First-principles data

Calculations on Zn on Hf's site near the interface of amorphous HfO2 on amorphous In3GaZn2O8 (5.8 Å into the amorphous HfO2 from interface 2, at a site bonded to 6 O) with TASK (remark: one site in one model; a metastable level in HSE06; involves a charge at which the stack's own anions bond to each other; the same calculation in HSE06 missed its lab check) yield a transition level above valence band of amorphous In3GaZn2O8 (0/-1) of 0.30 eV. Calculations on C_O + H near the interface of amorphous Al2O3 on amorphous In3GaZn2O8 (0.3 Å deep in a-Al2O3, measured from interface 1) with TASK (remark: one site in one model; one charge is only metastable; includes a wider rearrangement of the stack; its depth differs with its charge; the same calculation in HSE06 missed its lab check) yield a transition level above valence band of amorphous In3GaZn2O8 (+3/+2) of 3.20 eV.